Calculated properties

## tetragonal CoMnZn2(100) surface (space group I4/mmm), 3.6 Å film
PBEsol+SOC results
average DOS within approximately ±0.2 eV of the Fermi level: 0.782 states/eV per atom
highest spin moment of any atom: 3.663 Bohr magnetons
maximum absolute local orbital moment: 0.067 Bohr magnetons

## hexagonal Au2Ga2HfLa(11-20) surface (space group P-6m2), 6.7 Å film
HSE12s results
average DOS within approximately ±0.2 eV of the Fermi level: 0.626 states/eV per atom

## cubic HgPd(001) surface (space group P213), 7.8 Å film
v2-sregTM results
average DOS within approximately ±0.2 eV of the Fermi level: 0.375 states/eV per atom

## CN2Nb6, (10-10)-oriented film, about 9 Å thick (on the ordered crystal's own axes), with Ti for the outermost Nb
HSE06 results
average DOS within approximately ±0.2 eV of the Fermi level: 0.282 states/eV per atom

## monoclinic Ni7Rh3 (space group C2/m)
PBEsol results
average DOS within approximately ±0.2 eV of the Fermi level: 1.651 states/eV per atom
spin polarization near the Fermi level: -36.22 %
VRH shear modulus G: 105.8 GPa
Hill-averaged Young's modulus: 275.6 GPa
highest spin moment of any atom: 0.691 Bohr magnetons
polycrystalline Poisson's ratio ν (Hill average): 0.303

## tetragonal Cr3Mn4 (space group I4/mmm)
v2-sregTM results
average DOS within approximately ±0.2 eV of the Fermi level: 1.177 states/eV per atom

## tetragonal Co5Ga4Mn(110) surface (space group P4/mmm), 6.0 Å film
HSE06 results
average DOS within approximately ±0.2 eV of the Fermi level: 0.215 states/eV per atom
spin polarization near the Fermi level: 17.08 %
highest spin moment of any atom: 3.954 Bohr magnetons

## rhombohedral In4Rh3(10-11) surface (space group R-3m), 11.5 Å film
r2SCAN results
average DOS within approximately ±0.2 eV of the Fermi level: 0.602 states/eV per atom

## Ca2Zn3Ge (space group Pmc21), (110) surface, 7.6 Å film
r2SCAN results
average DOS within approximately ±0.2 eV of the Fermi level: 0.559 states/eV per atom

## hexagonal Cu7Zn2 (space group P-62m)
GAM results
average DOS within approximately ±0.2 eV of the Fermi level: 0.275 states/eV per atom

## tetragonal Al3Ni4Zn(110) surface (space group P4/mmm), 8.1 Å film
HSE12 results
average DOS within approximately ±0.2 eV of the Fermi level: 0.347 states/eV per atom

## Hf2IrSi2 (space group Immm), (100) surface, 5.6 Å film
TM results
average DOS within approximately ±0.2 eV of the Fermi level: 0.639 states/eV per atom

## tetragonal Pt3RhRu4 (space group P4mm)
r2SCAN results
average DOS within approximately ±0.2 eV of the Fermi level: 1.074 states/eV per atom

## orthorhombic MnNi5(100) surface (space group Cmmm), 3.5 Å film
vdW-DF-cx results
average DOS within approximately ±0.2 eV of the Fermi level: 1.533 states/eV per atom
spin polarization near the Fermi level: -70.58 %
highest spin moment of any atom: 3.994 Bohr magnetons

## Rh3Ga, (111) film, about 13 Å thick, with In for the outermost Ga
rev-vdW-DF2 results
average DOS within approximately ±0.2 eV of the Fermi level: 1.241 states/eV per atom

## tetragonal CeRh2Sn2(100) surface (space group P4/nmm), 4.4 Å film
PBEsol results
average DOS within approximately ±0.2 eV of the Fermi level: 0.991 states/eV per atom
highest spin moment of any atom: 0.000 Bohr magnetons

## YSc2Ni3 (space group P4/mmm), (110) surface, 9.0 Å film
r2SCAN results
average DOS within approximately ±0.2 eV of the Fermi level: 0.610 states/eV per atom

## InAu3Sn (space group Pmmn)
BLYP results
average DOS within approximately ±0.2 eV of the Fermi level: 0.404 states/eV per atom

## Ta3Nb2W5 (space group P2/m)
r2SCAN+SOC results
remark: doubtful
average DOS within approximately ±0.2 eV of the Fermi level: 0.659 states/eV per atom

## hexagonal Ga3Ir2NiTi3(10-10) surface (space group P-62m), 12.3 Å film
r2SCAN results
average DOS within approximately ±0.2 eV of the Fermi level: 0.636 states/eV per atom

## Cr2Mn3Al (space group P4/mmm), (110) surface, 4.0 Å film
PBEsol results
remark: doubtful
average DOS within approximately ±0.2 eV of the Fermi level: 0.726 states/eV per atom
spin polarization near the Fermi level: -15.77 %
highest spin moment of any atom: 2.452 Bohr magnetons

## SmZn2Al2 (space group I4/mmm)
HSE06 results
remark: not the ground state
average DOS within approximately ±0.2 eV of the Fermi level: 0.417 states/eV per atom
spin polarization near the Fermi level: 28.97 %
highest spin moment of any atom: 5.792 Bohr magnetons

## cubic NiRh2Sn(110) surface (space group Fm-3m), 8.6 Å film
r2SCAN results
average DOS within approximately ±0.2 eV of the Fermi level: 0.730 states/eV per atom
spin polarization near the Fermi level: -46.53 %
highest spin moment of any atom: 1.059 Bohr magnetons

## tetragonal RhTa(101) surface (space group P4/mmm), 9.1 Å film
r2SCAN results
remark: doubtful: the cells may differ in a second way, such as a distortion that only some of them made, so their differences needn't come from the stated change
average DOS within approximately ±0.2 eV of the Fermi level: 0.832 states/eV per atom